First-principles data

Crystal; System; Theory; Wiberg index of the scissile Ti–N bond to the leaving group
intermediate in the aqueous cleavage of the Ti-N bond of Ti(OH)3-NHTi(OH)3 (a cluster model of the oxidised surface of a nitride of Ti) by H3PO4; "3 further explicit waters, etchant at 1 mol/L, a path on which the metal first binds the new group; at this point: with the bond whole and a new group other than water on the metal"; ωB97M-V/SMD//B3LYP-D4; 0.61